Calculated properties

a film of LaSr on Al2O3 was studied in r2SCAN (remark: a learned potential made the glass), where its electrode work function (WF) after interface cleavage equals 2.54 eV.